LiNbO3-type FeGaO3
functional: a switching path (energies and Berry phases in r2SCAN+U)
intrinsic coercive electric field Ec: 25.9 MV/cm

hexagonal Zr6RuBi2 (space group P-62m, #189), element: Ru
functional: PBEsol, harmonic
PBEsol frequency of the lowest zone-center optical mode (imaginary given as negative): 75 cm-1
highest zone-centre vibrational frequency in PBEsol neglecting LO–TO splitting: 214 cm-1
lowest phonon frequency at cell-doubling q-points (PBEsol, negative if imaginary): 34 cm-1
PBEsol frequency of the most unstable phonon mode (negative, or 0 if no mode is unstable): 0 cm-1
maximum phonon frequency (PBEsol): 223 cm-1
average phonon frequency (PBEsol): 130 cm-1

rhombohedral Na4BaP2 (space group R-3m, #166)
functional: an independent-particle absorption spectrum (r2SCAN+rVV10, shifted to HSE06's gap)
theoretical maximum solar cell efficiency for a film 50 nm thick: 15.3 %
birefringence at 589 nm: 0.200
refractive index at 589 nm: 3.28
calculated optical absorption edge minus bandgap: 0.05 eV

orthorhombic CsZnAs (space group Cmce, #64)
functional: HSE06
calculated energy gap: 1.49 eV